First-principles data

According to HSE, a P interstitial in Ge₄SeS₃ [#2] (ordered structure, atoms exchanged with the bulk elements) (remark: a lower state may be missing; not checked against measurements) has a defect formation energy E^f for a mid-gap Fermi level of 1.25 eV, a ground-state defect charge for EF − EV = Eg/2 of -1 e, a defect formation energy at the valence band maximum (q = +3) of 1.21 eV, a defect formation energy at the valence band maximum (q = +1) of 1.54 eV and a defect formation energy at the valence band maximum (q = -1) of 2.07 eV.
At the rev-vdW-DF2 with HSE06 band edges level, Li on Ti's site in rhombohedral BaTiO3 [R3m] (with the pure elements as reservoirs) (remark: not checked against measurements) shows a defect formation energy E^f for a mid-gap Fermi level of 5.86 eV and a ground-state defect charge for EF − EV = Eg/2 of -3 e.
At the r2SCAN with HSE06 band edges level, a Pd interstitial in InAl₇N₈ [#8] (ordered structure, atoms exchanged with the bulk elements) (remark: a lower state may be missing; not checked against measurements) shows a defect formation energy E^f for a mid-gap Fermi level of 5.43 eV and a ground-state defect charge for EF − EV = Eg/2 of 0.00 e.
At the HSE level, interstitial Ag in rhombohedral Sb2Te3 [R-3m] (with the pure elements as reservoirs) (remark: an unsure finite-size correction; a lower state may be missing; not checked against measurements) shows a defect formation energy E^f for a mid-gap Fermi level of 0.47 eV, a ground-state defect charge for EF − EV = Eg/2 of 1 e and a defect formation energy at the valence band maximum (q = +1) of 0.23 eV.